Computed values

sapphire (Al2O3), P_i by HSE (remark: the guest may have taken a host atom's site) -> d_min(P–Al), q = -3 2.09 Å
ordered AlSb0.5As0.5 (P-4m2), P_i, chemically ordered alloy by r2SCAN+rVV10 -> d_min(P–Al), q = +1 2.26 Å, d_min(P–As), q = 0 2.25 Å, d_min(P–Al), q = -1 2.29 Å